r2SCAN+SOC run on Nb2Ru [I4/mcm] finished: D(E) averaged from about 0.2 eV below to about 0.2 eV above EF = 0.972 states/eV per atom
DFT (r2SCAN) run on Co₆SiGe [Fm-3m, no. 225] (remark: doubtful: the cells may be in different spin or electronic states, so their differences needn't come from the stated change) finished: excess enthalpy over a mechanical mixture of Pm-3m Co₃Ge and Pm-3m Co₃Si = -11.06 meV atom⁻¹
rVV10 run on GeSn₃O₄ [Amm2, no. 38] (remark: without LO-TO splitting) finished: highest phonon wavenumber at q = 0 (without LO–TO splitting) = 439 1/cm
PET-OMat-S (machine-learned potential) run on V₂Au [C2/m, no. 12], uniaxially strained by -1.6% along [001] finished: cell volume per atom = 14.8 Å^3/atom
DFT-PBEsol run on Nb₃Pd₂ [I4/mmm, no. 139], under biaxial strain of -1.5% in the (001) plane finished: D(E) averaged from about 0.2 eV below to about 0.2 eV above EF = 0.709 states/eV per atom, strain energy per atom = 8.937 meV atom⁻¹, avg. in-plane stress (+ = tension) = -6.097 GPa
PET-OMat-S (machine-learned potential) run on Ti₃NbAl₂Ru₆ [C2/m, no. 12] finished: K0 = 207 GPa
MACE-MPA-0 (machine-learned potential) run on Mg₄IrAuIn₂ [P-6m2, no. 187] finished: ΔEf = -0.32 eV atom⁻¹
DFT (r2SCAN) run on CaRh₂GaSi [I4mm, no. 107], pressure: 5 GPa finished: lowest q = 0 optical phonon frequency ν_opt (minus sign if imaginary) = 162.7 1/cm
DFT-PBEsol run on InAlO3 [P21/m] finished: Debye temperature from elastic constants = 508.1 K
DFT (r2SCAN) run on MgRhF₆ [R-3, no. 148] (remark: doubtful: two programs disagree under PBEsol) finished: unit cell dimension a = 4.995 angstrom
vdW-DF run on selenium [C2/m, no. 12], pressure: 4 GPa (remark: without LO-TO splitting) finished: highest phonon wavenumber at q = 0 (without LO–TO splitting) = 340 1/cm [experimental value: Se (trigonal, P3121) at ambient pressure: highest zone-centre phonon 237 cm⁻¹ (A1 mode, Raman scattering)]
hybrid DFT (HSE06) run on TiO₃ [P6₃22, no. 182], lattice parameters set to IrO₃ values finished: net spin moment = 0.50 μB/atom